Simulation summary

We ran HSE06 on regular Zn–O bond near the interface between amorphous InGaZn₄O₇ and amorphous HfO₂ on top of it (0.2 Å into the amorphous HfO2 from interface 1, total charge 0, reaction: Zn-O + H2 → Zn-H + H-O) (remark: one path at one site in one model; an end point may not be fully relaxed; the reactants have a lower arrangement; not checked against measurements) and found that its E_IS − E(site⁰) − E(H₂, gas) is 2.00 eV. We ran PBEsol + defect scattering theory on an Al-for-Ti substitution in orthorhombic TiSi (space group Pnma) (remark: not checked against measurements; only the initial slope, as a whole at.% may add far less) and found that its Δρ_0,avg/c in the dilute limit is 47.6 μΩ cm per at.%. When a Cl atom (bonded to Si and Co of the surface) of reacted SiHCl3 (split into Cl2Si (on Co and Si), H (on Si) and Cl (on Co and Si)) on clean Si-Co-Si trilayer-terminated CoSi₂(111) (coverage = 0.91/nm2) is calculated with PBEsol ΔSCF on r2SCAN+rVV10 geometries (remark: not checked against measurements; other products may be lower), the Cl 2p3/2 BE shift (after adding the work function of the surface without adsorbates, reference: Cl attached to Si in SiHCl₃ vapor) is -2.51 eV. When dissociation of adsorbed SiBr₃CH₃ into SiBr₂CH₃* and Br* on Si-terminated NbSi₂(10-12) is calculated with RPBE//rev-vdW-DF2 (remark: the surface itself rearranges; the reactant is unbound in this method, so this means little), the activation energy (E_a) relative to the adsorbed reactant state is 0.56 eV. When the decomposition of adsorbed Al(CH₃CH(CH₂)CH₃)Cl to surface-bound Al(CH₃CH(CH₂)CH₃) and an adsorbed chlorine atom on the Al/Co-terminated (110) surface of CoAl is calculated with RPBE//rev-vdW-DF2, the activation energy (E_a) relative to the adsorbed reactant state is 0.17 eV. When an oxygen divacancy in hexagonal La₂O₃ (charge -3, spin 3/2, on the O site with 4 La at a mean 2.39 Å and the O site with 4 La at a mean 2.39 Å, about C2h symmetry, nucleus: O with 4 La at 2.31 to 2.42 Å, 2.4 Å from the atom with the most spin, mean of 4 alike) is calculated with HSE06 (remark: the ground state is unsure), the spin-up minus spin-down p occupation in the atom's PAW sphere is 0.022 electrons. When a C atom (in C4H10AlO; bonded to H, O and 2 C) of reacted AlMe2(OiPr) (split into C4H10AlClO (with Cl from the slab, with no bond to the surface) and CH3 (on Si)) on silicon (100) surface in the 2×1 reconstruction with one chlorine atom bonded to each dimer atom (coverage = 0.85/nm2) is calculated with r2SCAN ΔSCF on r2SCAN+rVV10 geometries (remark: not checked against measurements; other products may be lower), the C 1s XPS chemical shift vs. C bonded to H, O and 2 C in gaseous dimethylaluminium isopropoxide is -0.75 eV, the initial-state part of the C 1s shift (relative to C bonded to H, O and 2 C in gaseous AlMe2(OiPr)) is 0.35 eV and the final-state (screening) part of the C 1s shift (relative to C bonded to H, O and 2 C in gaseous AlMe2(OiPr)) is -1.10 eV. We ran a collision-limit estimate on CCSD(T)//PBE0-D3(BJ) on the gas-phase reaction ReO3(OH) → ReO3 + OH (remark: not checked against measurements) and found that its log10 of an upper bound on the high-pressure rate constant in s⁻¹ at 200 °C is -30.3, its log10 of an upper bound on the high-pressure rate constant in s⁻¹ at 300 °C is -21.9 and its log10 of an upper bound on the high-pressure rate constant in s⁻¹ at 400 °C is -16.1.